Calculated properties

Crystal, Symmetry, Method, Result
KHg4As3, P4/mmm, DFT-PBE, crystal density 8.182 g/cm³; ⟨dNN⟩ 2.885 Å; average K-site bond length (16 nearest neighbors) 3.741 Å
Pb2FeGe2O7, P-421m, PBE+U, formation energy per atom -1.85 eV/atom